Computed values

compound	symmetry	theory	magnetic moment [μB per atom]
Rb2ZnU3S8 (rubidium zinc uranium sulfide)	R3m	r²SCAN+rVV10	0.43